Simulation summary

When the gas-phase reaction ReCl2 → ReCl + Cl is calculated with CCSD(T)//PBE0-D3(BJ) (remark: a ground state's spin is unsure), the reaction enthalpy for bond cleavage at 298 K is 448.2 kJ/mol. We ran PBE0-D3(BJ) on the gas-phase reaction Zr(allyl)Cl3 → ZrCl3 + allyl (remark: not checked against measurements) and found that its reaction enthalpy for bond cleavage at 298 K is 258.3 kJ/mol and its reaction entropy ΔS_r (298 K, 1 bar) is 169 J/(mol K). We ran ωB97M-V//PBE0-D3(BJ) on the gas-phase reaction Sc(OiPr)3 → Sc(OiPr)2 + OiPr (remark: not checked against measurements) and found that its reaction enthalpy for bond cleavage at 298 K is 476.7 kJ/mol, its free energy change ΔG for the reaction at 298 K, 1 bar is 428 kJ/mol, its free energy change ΔG for the reaction at 500 K, 1 bar is 392 kJ/mol and its free energy change ΔG for the reaction at 700 K, 1 bar is 356 kJ/mol. We ran ωB97M(2)//PBE0-D3(BJ) on the gas-phase reaction SbMe2(NHMe) → SbMe2 + NHMe (remark: not checked against measurements) and found that its reaction enthalpy for bond cleavage at 298 K is 254.1 kJ/mol. We ran CCSD(T)//PBE0-D3(BJ) on the gas-phase reaction Fe(CO)4(PF3) → Fe(CO)4 + PF3 (remark: a ground state's spin is unsure; a large T1 diagnostic) and found that its reaction enthalpy for bond cleavage at 298 K is 192.2 kJ/mol. We ran ωB97M(2)//PBE0-D3(BJ) on the gas-phase reaction TeCl(OEt) → TeCl + OEt (remark: not checked against measurements; spin-orbit coupling is treated only roughly) and found that its reaction enthalpy for bond cleavage at 298 K is 227.8 kJ/mol. We ran PBE0-D3(BJ) on the gas-phase reaction AlEt3(NCMe) → AlEt3 + MeCN (NCMe: acetonitrile) (remark: this method missed its lab check) and found that its reaction enthalpy for bond cleavage at 298 K is 76.2 kJ/mol and its reaction entropy ΔS_r (298 K, 1 bar) is 142 J/(mol K). We ran CCSD(T)//PBE0-D3(BJ) on the gas-phase reaction In(acnac) → In + acnac (acnac: 4-methylamino-3-penten-2-onato) (remark: not checked against measurements; spin-orbit coupling is treated only roughly) and found that its reaction enthalpy for bond cleavage at 298 K is 345.5 kJ/mol. When the gas-phase reaction InCl2(NMe2) → InCl(NMe2) + Cl is calculated with ωB97M-V//PBE0-D3(BJ) (remark: not checked against measurements), the reaction enthalpy for bond cleavage at 298 K is 369.2 kJ/mol, the free energy change ΔG for the reaction at 298 K, 1 bar is 320 kJ/mol, the free energy change ΔG for the reaction at 500 K, 1 bar is 286 kJ/mol and the free energy change ΔG for the reaction at 700 K, 1 bar is 252 kJ/mol. We ran ωB97M-V//PBE0-D3(BJ) on the gas-phase reaction PtBr4 → PtBr3 + Br (remark: not checked against measurements; the functionals disagree widely; a ground state's spin is unsure) and found that its reaction enthalpy for bond cleavage at 298 K is 122.3 kJ/mol, its free energy change ΔG for the reaction at 298 K, 1 bar is 80 kJ/mol, its free energy change ΔG for the reaction at 500 K, 1 bar is 51 kJ/mol and its free energy change ΔG for the reaction at 700 K, 1 bar is 22 kJ/mol. When the gas-phase reaction Sn(SiH3)4 → Sn(SiH3)3 + SiH3 is calculated with ωB97M(2)//PBE0-D3(BJ), the reaction enthalpy for bond cleavage at 298 K is 271.2 kJ/mol. We ran r²SCAN-D4//PBE0-D3(BJ) on the gas-phase reaction MgCp2(PMe3) → MgCp2 + PMe3 (remark: not checked against measurements) and found that its reaction enthalpy for bond cleavage at 298 K is 29.4 kJ/mol. When the gas-phase reaction ZnMe2(NMe3) → ZnMe2 + NMe3 is calculated with CCSD(T)//PBE0-D3(BJ) (remark: not checked against measurements), the reaction enthalpy for bond cleavage at 298 K is 48.3 kJ/mol. When the gas-phase reaction ScH3 → ScH2 + H is calculated with ωB97M-V//PBE0-D3(BJ) (remark: not checked against measurements), the reaction enthalpy for bond cleavage at 298 K is 293.5 kJ/mol, the free energy change ΔG for the reaction at 298 K, 1 bar is 261 kJ/mol, the free energy change ΔG for the reaction at 500 K, 1 bar is 238 kJ/mol and the free energy change ΔG for the reaction at 700 K, 1 bar is 215 kJ/mol. We ran ωB97M-V//PBE0-D3(BJ) on the gas-phase reaction InBr3(AsH3) → InBr3 + AsH3 (remark: this method missed its lab check) and found that its reaction enthalpy for bond cleavage at 298 K is 48.7 kJ/mol, its free energy change ΔG for the reaction at 298 K, 1 bar is 9 kJ/mol, its free energy change ΔG for the reaction at 500 K, 1 bar is -21 kJ/mol and its free energy change ΔG for the reaction at 700 K, 1 bar is -50 kJ/mol. When the gas-phase reaction Ga(tfac)3 → Ga(tfac)2 + tfac (tfac: trifluoroacetylacetonato) is calculated with ωB97M-V//PBE0-D3(BJ) (remark: not checked against measurements), the reaction enthalpy for bond cleavage at 298 K is 405.1 kJ/mol, the free energy change ΔG for the reaction at 298 K, 1 bar is 341 kJ/mol, the free energy change ΔG for the reaction at 500 K, 1 bar is 293 kJ/mol and the free energy change ΔG for the reaction at 700 K, 1 bar is 246 kJ/mol.